compound	symmetry	system	functional	remark	result
HfZrO₄ (HZO)	Pc	point defect F_O, alloy with ordered site occupancies, energetically preferred defect structure taken separately for each charge	r2SCAN meta-GGA	the supercell may bias an open shell's anisotropy; not checked against measurements	lowest eigenvalue of the elastic dipole tensor in charge state 0 (positive for lattice expansion) 0.7 eV; intermediate principal elastic dipole component, charge 0 (sign convention: positive = expansive) 2.7 eV; largest eigenvalue of the defect force-dipole tensor at charge 0 (positive when the defect expands the lattice) 7.7 eV
Si₃Ge in the P-4m2 structure with 12.5% Te occupancy of the Ge sublattice (1.5×10²¹ cm⁻³)	-	atomically ordered alloy, neutral dopants on a regular lattice, r2SCAN cell of the dopant-free crystal, SOC off	r2SCAN meta-GGA	the same calculation in HSE06 missed its lab check; the sampled k-points may miss some valleys	electron optical effective mass 0.486 m0; unscreened free-carrier plasma energy 2.92 eV
SiO₂(101) (α-cristobalite, single SiOH: 4.9 nm⁻²)	-	Hf atom (in Cl3GeH2HfO3; bonded to O and 3 Cl, and to O of the surface) of the adsorbed product of the step Ge-O-H* + HfCl4 → Ge-O-HfCl3* + HCl (earlier: GeCl4 binds at O-H and loses Cl as HCl, then H2O replaces the grafted group's Cl with OH, releasing HCl (three times)), coverage 0.61 × 10¹⁴ cm⁻²	r2SCAN ΔSCF on r2SCAN+rVV10 geometries	not checked against measurements; the product may have lower forms; less sure for a transition metal in a compound	ΔEB(Hf 4f7/2) relative to Hf bound to 4 Cl in HfCl₄(g) -1.16 eV; initial-state term of ΔEB(Hf 4f7/2) relative to Hf attached to 4 Cl in HfCl₄ gas -0.54 eV; Hf 4f7/2 core-level shift minus its initial-state part, relative to Hf bonded to 4 Cl in gas-phase HfCl₄ -0.62 eV
c-C(CH₂CH₃)CCHCHCH/Ru(101̄5)	-	-	optB88-vdW//rev-vdW-DF2	the same calculation in rev-vdW-DF2 missed its lab check	formation energy ΔEf with respect to gaseous CH₄ and H₂ 4.91 eV
surface reaction cyclo[C(O)CH₂CH₂CHCHCH₂CH₂CH](ads) → cyclo[C(O)CH₂CHCHCHCH₂CH₂CH](ads) + H(ads) on Cu(111)	-	-	harmonic transition-state theory on r2SCAN+rVV10//rev-vdW-DF2	the same calculation in rev-vdW-DF2 missed its lab check on barriers	log10 k_fwd (s⁻¹) at 200 °C 5.5; log10 k_fwd (s⁻¹) at 300 °C 6.7; log10 k_fwd (s⁻¹) at 400 °C 7.6; log10 of the reverse rate coefficient in s⁻¹ per surface site at 300 °C, for unit coverages of the reacting species 6.7
Si (silicon)	Fd3̄m	ordered substitutional alloy with As occupying 1/8 of the Si sites, electrically neutral P4̄3m cell of Si₇As, shear loading along [112̄] on (111), fully relaxed apart from the imposed shear	r2SCAN meta-GGA	not checked against measurements; another distortion may set in much earlier; earlier instabilities weren't tested	theoretical shear strength at the first true-stress peak 7.88 GPa; critical engineering shear strain at the stress peak 45.5 %; relative change in theoretical shear strength compared with the undoped material -16.7 %
one In atom on free-standing pristine monolayer 1T-PtSe2	-	-	RPBE on r2SCAN+rVV10 geometries	not checked against measurements	energy barrier for passing through the monolayer from its lowest-energy site 1.99 eV
reaction of aqueous HF plus H₃O⁺ that breaks the Sn–N bond in a Sn(OH)₃-NHSn(OH)₃ cluster representing the oxidized surface of tin nitride	-	3 extra explicit H2O, [preassociated etchant] = 1 M, via initial coordination of the entering group to the metal	ωB97M-V/SMD//B3LYP-D4	this method missed its lab check; includes the metal's uptake of water; the metal may hold too few waters; forms with a further bridge, which can be much lower, were left out	electronic energy of the reactant complex relative to the isolated reactants -215.7 kJ mol⁻¹; electronic energy of transition state 1 (tin–fluorine bond formation) referenced to the infinitely separated reactants -198.8 kJ mol⁻¹; Eel(intermediate) − Eel(separated reactants) with the bond intact and a new non-H2O ligand on the metal -266.6 kJ mol⁻¹; second-step (Sn–N bond scission) transition-state electronic energy relative to the reactants at infinite separation -183.6 kJ mol⁻¹; electronic energy of the product complex relative to the isolated reactants -263.1 kJ mol⁻¹
O vacancy near the interface of monoclinic HfO₂(001) on amorphous SiO₂	-	0.2 Å into the monoclinic HfO2 from interface 1, total charge +2, reaction: H in the O vacancy + H on a nearby anion → the vacancy + H2	r2SCAN meta-GGA	one path at one site in one model; the bonds that change differ from those named; may include a change elsewhere in the stack; more than one step, with one saddle converged; only H's modes are counted; not checked against measurements	ZPE correction to Ea,fwd with ordinary hydrogen (protium) -0.135 eV; zero-point correction to the forward migration or reaction barrier for ²H -0.096 eV; zero-point shift of the backward barrier, protium 0.080 eV; zero-point vibrational energy correction to the reverse activation barrier, deuterium isotope 0.056 eV; reaction ZPE change, products minus reactants, with ¹H -0.215 eV; ZPE(final state) − ZPE(initial state), D isotope -0.152 eV
the aqueous cleavage of the Si-Si bond of SiH2(SiH3)-SiH3 (a cluster model of silicon) by H3PO4	-	3 further explicit waters, etchant at 1 mol/L, direct path with no adduct	ωB97M-V/SMD//B3LYP-D4	this method missed its lab check	electronic energy of the reactant complex relative to the isolated reactants -29.1 kJ mol⁻¹; electronic energy of the transition state relative to the separated reactants (Si-O forms, Si-Si breaks and 2 H transfers) 80.9 kJ/mol; electronic energy of the product complex relative to the isolated reactants -92.8 kJ mol⁻¹
Si–Si bond scission by HF₂⁻ in water for the silicon model cluster SiHF₂–SiH₃	-	3 additional explicit waters, etchant concentration 1 mol/L, associative mechanism, alternative to the lowest-energy path located	LC-ωPBE-D3(BJ)/SMD//B3LYP-D4	this method missed its lab check	free energy of activation ΔG_act (25 °C, max. rise from reactants or any prior minimum) 78.5 kJ mol⁻¹
pristine hexagonal La₂O₃(0001)	-	reaction La(hfac)3* + 3 H* (on O) → La vacancy holding 3 H + La(hfac)3(g) at a top La atom (originally bonded to 6 O), 1.20 nm² surface cell	ωB97M-V//r2SCAN+rVV10	not checked against measurements; a state may be metastable; crowded by its periodic images	E_des of the etch product 5.38 eV
BN (boron nitride)	F4̄3m	perfect 0° (screw) dislocation, slip vector 1/2⟨110⟩, dislocation line ∥ ⟨110⟩, minimum-energy core of those found, 13 Å between the two cores of the dipole	r2SCAN meta-GGA	not checked against measurements	dislocation core energy with the core cutoff radius set to b 1.299 eV/Å; dislocation line energy (core + elastic) 2.619 eV/Å; Kb²/4π 1.261 eV/Å; excess volume per unit length of dislocation line 1.7 Å³/Å
one Au atom on free-standing monolayer 1T-PtSe2 with one Pt vacancy	-	-	HSE06+rVV10 on r2SCAN+rVV10 geometries	not checked against measurements; a trap on the path costs more to leave; leaving the opening costs more	penetration barrier from above, relative to the landing site 0.00 eV; Eb(bottom→top) through the sheet, referenced to the landing site 1.67 eV
β-Si₃N₄(0001) (6.0 NH₂/nm², 6.0 NH/nm²)	-	surface Si atom (bonded to 4 N; 1.4 Å below the surface's top heavy atom; one of 9 alike)	r2SCAN on r2SCAN+rVV10 geometries	-	Bader effective charge of silicon in the ground state 3.09 e; QTAIM charge of Si in the presence of the core hole, including the hole's charge 3.10 e
bare Ge(100), with buckled dimers (p(2×2))	-	etch step CHF3(g) → CHF2 (on 1 Ge) + F (on 1 Ge) (CHF3 breaking its C-F bond), 1.28 nm² cell	transition-state theory on r2SCAN+rVV10	not checked against measurements	log10 of the rate per vacant site in s⁻¹ for barrier crossing from the gas phase, 1 Torr and 25 °C -10.6; log10 of the rate per vacant site in s⁻¹ for barrier crossing from the gas phase, 1 Torr and 250 °C -5.2; log10 of the rate per vacant site in s⁻¹ for barrier crossing from the gas phase, 1 Torr and 600 °C -2.1; log10 of the first-order rate constant in s⁻¹ for reaction of the adsorbed reactant at 25 °C -4.1; log10 of the first-order rate constant in s⁻¹ for reaction of the adsorbed reactant at 250 °C 2.7; log10 of the first-order rate constant in s⁻¹ for reaction of the adsorbed reactant at 600 °C 6.4
NiAl	Pm-3m	step along [011] on the Al-ended (100) surface, unreconstructed, one layer high, from the vicinal (6 -1 1) surface with terraces 12.2 Å wide, lowest-energy edge termination in PBEsol at midway chemical potentials, whose least coordinated atom is Al with 7 neighbours, with 1 fewer Al atom per period than the crystal and its terraces would have, mean over the Ni atoms with 13 neighbours within 2.98 Å	DFT (PBEsol)	-	atomic shift from the bulk-truncated position perpendicular to the vicinal plane (positive toward the vacuum) 0.03 Å; mean signed deviation of bond lengths from their bulk values 0.0 %; mean energy of the filled d states (EF set to zero) -2.41 eV
AlH₂(N(CH₃)₂)(a) → AlH(N(CH₃)₂)(a) + H(a) on tungsten(110)	-	-	harmonic transition-state theory on RPBE//rev-vdW-DF2	-	log10 k_fwd (s⁻¹) at 200 °C 12.5; log10 k_fwd (s⁻¹) at 300 °C 12.6; log10 k_fwd (s⁻¹) at 400 °C 12.7; log10 of the reverse rate coefficient in s⁻¹ per surface site at 300 °C, for unit coverages of the reacting species 10.8; log₁₀ of the surface reaction probability per collision from the gas phase at 300 °C 0.0
monoclinic HfO2(010) between TiN(001) electrodes	-	Hf atom (bonded to 5 O at 2.06 to 2.28 Å, 1 F at 2.10 Å and 1 N at 2.45 Å; bonded to the added F; 2.6 Å into the monoclinic HfO2(010) from the electrode's outer plane) at F on O's site (2.1 Å into the monoclinic HfO2(010) from the electrode's outer plane) in a stack	PBEsol ΔSCF on r2SCAN geometries	atoms' shifts narrowly missed their lab check; one small model of the interface; the stack has a lower, rebuilt form; includes a wider rearrangement of the stack; atoms move off their sites; a final state screened by an electron from the metal, up to 1 eV under the poorly screened one; the oxide's binding energies are probably too high	offset of the solid's Fermi-referenced Hf 4f binding energy from the vacuum-referenced Hf 4f ionization energy of gaseous HfF₄ -8.11 eV
MoSi₂(112) surface reaction MoO₂Cl₂* → MoO₂Cl* + Cl* (tetragonal structure, Si-terminated slab, 4.8 at./nm² of preadsorbed Cl)	-	surface cell area 1.24 nm²	optB88-vdW//rev-vdW-DF2	the same calculation in rev-vdW-DF2 missed its lab check on clean surfaces' barriers; the surface itself rearranges; the layer rearranges into a higher form than its reference, and a lower one may exist	activation energy from the adsorbed reactant 0.26 eV; apparent activation barrier, referenced to the gas-phase reactant -1.36 eV; transition-state energy relative to that on the clean surface, both referenced to the gas phase 1.44 eV
bare TiN(100)	-	reaction [C2H6N]* + Ru(PhEt)(Et-chd) → [C2H6N]Ru(PhEt)* + Et-chd (Ru(PhEt)(Et-chd) = (1-ethyl-1,4-cyclohexadiene)(ethylbenzene)ruthenium) at a full inhibitor layer of bis(dimethylamino)dimethylsilane (bound by SiMe2(NMe2)2 → SiC4H12N* + C2H6N*; 1.1 per nm²), 1.78 nm² cell	r2SCAN+rVV10	not checked against measurements; from a constrained structure, not a true saddle; its electronic state is in doubt	surface reaction barrier starting from the adsorbed state 3.04 eV
In-Zn-O in the amorphous phase (In:Zn at. ratio 1:2)	-	Zn atom (bonded to 4 O; 2.35 Å from the defect) at interstitial H (charge +1; as a hydroxyl; nearest metals Zn at 2.3 Å, Zn at 2.4 Å, In at 2.4 Å, Zn at 2.4 Å and In at 2.8 Å)	r2SCAN meta-GGA	not checked against measurements; a learned potential made the glass; without the cell's charged background, about 0.2 eV higher per unit of positive charge; with the core hole its sign may differ	Zn 1s binding energy shift in the initial-state approximation, relative to the Zn mean in the pristine film -0.14 eV; initial-state ΔBE(Zn 1s) vs. the same atom without the defect 0.03 eV
HCN(ads) → CH(ads) + N(ads) on Ir(111) with a preadsorbed CH density of 5.8 nm⁻²	-	surface cell area 1.03 nm²	harmonic transition-state theory on optB88-vdW//rev-vdW-DF2	the same calculation in rev-vdW-DF2 missed its lab check on clean surfaces' barriers	log10 k_fwd (s⁻¹) at 200 °C -2.5; log10 k_fwd (s⁻¹) at 300 °C 0.1; log10 k_fwd (s⁻¹) at 400 °C 2.0; log10 of the reverse rate coefficient in s⁻¹ per surface site at 300 °C, for unit coverages of the reacting species -2.4; log10 of the unblocked reaction probability per gas-surface encounter at 300 °C (no blocking by the layer) -9.0
(101̄0)-oriented AlN with a clean surface	-	etch step *NH2 + *NH → *N + NH3(g) (NH3 forming from NH2 and a neighbouring NH; once the site has reacted with 3 HCl), 0.93 nm² surface cell	RPBE//r2SCAN+rVV10	not checked against measurements; other bonds change too; the initial surface may have a lower form	ΔE of reaction to fully separated products, at the best site located 2.89 eV
F on O's site in a stack of orthorhombic Hf0.5Zr0.5O2 between W(001) electrodes with 6.0 more O per nm²	-	1.9 Å from the outermost atomic plane of the electrode at interface 2, coordinated by 1 Hf and 2 W, 7.5×10¹³ cm⁻²	HSE06 hybrid DFT	one site in one model	defect-to-electrode electron transfer (Bader charge analysis) 0.50; net Bader charge of the F atom -0.83 e
m-hafnia	-	point defect Cd_Hf, charge -2, atom: O with 2 Hf at 1.97 to 2.05 Å and 1 Cd at 2.19 Å, 2.2 Å from the defect	HSE06 ΔSCF on r2SCAN geometries	such values missed their lab check	O 1s XPS chemical shift vs. the equivalent site in the defect-free crystal -1.01 eV; O 1s core-level binding energy shift relative to the average over O sites in the perfect crystal -1.27 eV
MoO₂N/β-Mo₂N(001) (mixed Mo/N termination)	-	-	optB88-vdW//rev-vdW-DF2	the same calculation in rev-vdW-DF2 missed its lab check	formation energy referenced to solid Mo and gas-phase NH₃, H₂O and H₂ -2.33 eV
elementary step SiCl₂* → SiCl* + Cl* on Si-covered Mo(110) with 14.3 preadsorbed Si atoms per nm²	-	surface cell area 1.12 nm²	rev-vdW-DF2	this method missed its lab check on clean surfaces' barriers	reverse reaction barrier with respect to separately adsorbed products 0.80 eV; apparent activation barrier, referenced to the gas-phase reactant -1.24 eV; transition-state energy relative to that on the clean surface, both referenced to the gas phase 1.82 eV
bond cleavage in Ta(CH₃O)₃(NH₂)* yielding Ta(CH₃O)₃(NH)* + H* on ε-TaN(101̄1) terminated by N atoms	-	-	harmonic transition-state theory on RPBE//rev-vdW-DF2	a stray imaginary mode, so a lower structure may lie near	log10 k_fwd (s⁻¹) at 200 °C 4.3; log10 k_fwd (s⁻¹) at 300 °C 5.9; log10 k_fwd (s⁻¹) at 400 °C 7.1; log10 of the reverse rate coefficient in s⁻¹ per surface site at 300 °C, for unit coverages of the reacting species -0.6
amorphous TiO₂ surface bearing 4.1 OH groups per nm²	-	reaction O-H* + HfCl4 → O-HfCl3* + HCl at a full inhibitor layer of bis(dimethylamino)dimethylsilane (bound by SiMe2(NMe2)2 + H* → SiC4H12N* + C2H7N; 2.0 per nm²), less one molecule per cell,, 1.46 nm² supercell	HSE06-D3(BJ)//r2SCAN+rVV10	not checked against measurements; one patch of a glass that a learned potential made	reaction energy including product desorption, relative to the separated reactants -1.08 eV
MgZn2-type Ru₂Zr	-	geometry optimized at the r²SCAN level	PBEsol + Boltzmann transport with a constant mean free path	not checked against measurements	transverse orbital magnetoresistance ratio averaged over three axes for field times mean free path of 100 T nm 4.3 %; transverse orbital magnetoresistance ratio averaged over three axes for field times mean free path of 1000 T nm 83 %; longitudinal orbital MR (three-axis average, field × mean free path = 100 T nm) 2.1 %; longitudinal orbital MR (three-axis average, field × mean free path = 1000 T nm) 27 %
amorphous In-Ga-Zn oxide (In:Ga:Zn = 2:2:1)	-	O atom (neighbours Zn at 1.95 Å (which has 4 O), Ga at 1.97 Å (6 O), Zn at 2.03 Å (4 O), In at 2.24 Å (6 O); 2.54 Å from the defect) at interstitial H (charge 0; as H on metal; nearest metals Zn at 2.0 Å, Zn at 2.1 Å, Ga at 2.8 Å, Zn at 2.9 Å and Ga at 3.0 Å)	HSE06 on r2SCAN geometries	a learned potential made the glass; this form is never the stable one in HSE06	s contribution to the local spin moment in the PAW sphere 0.004 electrons; np↑ − np↓ within the atomic PAW sphere 0.050 electrons